Calculated properties

Calculations on the second reaction intermediate for cleaving the In–O bond of In(OH)2(H2O)–OIn(OH)2(H2O) (a cluster representing In2O3) with HF2⁻ and NH4⁺ in water (3 further explicit waters, etchant at 1 mol/L, its parts already together, a path on which the metal first binds the new group; at this point: with the bond whole and a new group other than water on the metal) with ωB97M-V/SMD//B3LYP-D4 yield an In–O(leaving group) Wiberg bond index of 0.35, an IAO atomic charge at the In centre of 1.58 e and an IAO-derived partial atomic charge on the O being displaced of -0.91 e.

With ωB97M-V/SMD//B3LYP-D4, we obtain for the second transition structure along the aqueous pathway for H3O⁺-assisted In–O scission by HF in In2O3 modeled as an In(OH)F(H2O)-OIn(OH)2(H2O) cluster (3 further explicit waters, etchant at 1 mol/L, its parts already together, a path on which the metal first binds the new group; at this point: In-O forms and In-O breaks) (remark: a structure keeps a stray imaginary mode) an In–O(leaving group) Wiberg bond index of 0.10, an IAO atomic charge at the In centre of 1.62 e, an IAO-derived partial atomic charge on the O being displaced of -0.89 e and a Wiberg bond order of the In–O bond being formed of 0.26.

Calculations on the third transition state in the aqueous cleavage of the In-O bond of In(OH)2(H2O)-OIn(OH)2(H2O) (a cluster model of In2O3) by HF with H3O⁺ (3 further explicit waters, etchant at 1 mol/L, its parts already together, a path on which the metal first binds the new group; at this point: In-O breaks) with ωB97M-V/SMD//B3LYP-D4 yield an In–O(leaving group) Wiberg bond index of 0.12, an IAO atomic charge at the In centre of 1.62 e and an IAO-derived partial atomic charge on the O being displaced of -0.68 e.